crystal, space group, method, density [g/cm³], average nearest-neighbor distance ⟨d_NN⟩ [Å], unit-cell edge length a [Å], lattice parameter b [Å], unit cell dimension c [Å], average distance from the Zr site to its 6 nearest neighbors [Å]
ZrGeO4, "Cmmm, orthorhombic", r²SCAN, 5.657, 1.938, 6.529, 6.682, 3.066, 2.083